First-principles data

HSE06 gives KBr·2H2O [I-42d] a calculated bandgap energy of 5.66 eV.
HSE06 gives Ca2Lu2O5 [C2/m] a calculated bandgap energy of 4.90 eV.
HSE06 gives PbCdF6 [R-3] a calculated bandgap energy of 4.33 eV.
r2SCAN+U gives Br4FeRb2 [P-1] a calculated bandgap energy of 2.90 eV.